Computed values

- gaseous SiCl3(NH3), name: amminetrichlorosilicon: ωB97X-D3(BJ) largest ∠Cl–Si–N 163 °